crystal  case  method  remark  ΔG of adsorption at 200 °C and a pressure of 10 Pa, harmonic adsorbate model [eV]  ΔG of adsorption at 300 °C and a pressure of 10 Pa, harmonic adsorbate model [eV]  ΔG of adsorption at 400 °C and a pressure of 10 Pa, harmonic adsorbate model [eV]
COD* on Ir(100)  cod: 1,5-cyclooctadiene  r2SCAN+rVV10//rev-vdW-DF2  the same calculation in rev-vdW-DF2 missed its lab check on binding energies  -1.89  -1.59  -1.29